{"compound": "In6TeSe3S2", "system": "P substituting for S in a sheet, 1 in 6", "method": "r2SCAN+D3(BJ)", "remark": "doubtful", "ionization energy [eV]": 6.1}
{"compound": "Hf3S5Se", "space_group": "R3", "system": "sheet, 3 layers", "method": "PBE+D3(BJ)", "ionization energy [eV]": 6.1}
{"compound": "AlIn5N6", "space_group": "P31m", "system": "(10-10) surface, 5.3 Å film", "method": "GGA-PBE", "ionization energy [eV]": 5.0}
{"compound": "Bi3SbSeTe5", "space_group": "Pm", "system": "two-dimensional (2D) nanosheet, 1L nanosheet", "method": "HSE06@PBE", "remark": "doubtful", "ionization energy [eV]": 5.5}